Within PBEsol+D3(BJ), AuBaMg₂Zn in I4mm (remark: doubtful: it includes the strain energy of another functional's geometry) is found to have a formation enthalpy of -0.32 eV per atom.
MoFe2Al in Fm-3m was studied in DFT-LDA (remark: not the ground state; doubtful: it includes the strain energy of another functional's geometry), where its formation enthalpy equals -0.20 eV per atom.
Bi₂SbTe₄ in Imma was studied in MACE-MPA-0 (machine-learned potential), where its formation enthalpy equals -0.19 eV per atom.
Mo₃Nb₂S₇Se₃ in Cm was studied in r2SCAN+D3(BJ), where its formation enthalpy equals -1.06 eV per atom.
TeO2 in Ima2 was studied in LAK (remark: doubtful: it includes the strain energy of another functional's geometry), where its formation enthalpy equals -1.16 eV per atom. Experiment gives TeO2 (P41212) a formation enthalpy of -322.6 kJ/mol (298 K).
Within vdW-DF-C09, BaPtZn₃ in Cmc2₁ (remark: doubtful: it includes the strain energy of another functional's geometry) is found to have a formation enthalpy of -0.36 eV per atom.
Within DFT-LDA, TaW₈ in I4/mmm (remark: doubtful: it includes the strain energy of another functional's geometry) is found to have a formation enthalpy of -0.03 eV per atom.
Within HSE06 hybrid DFT, In4GeS3 in I4/mmm (remark: doubtful: it includes the strain energy of another functional's geometry) is found to have a formation enthalpy of -0.34 eV per atom.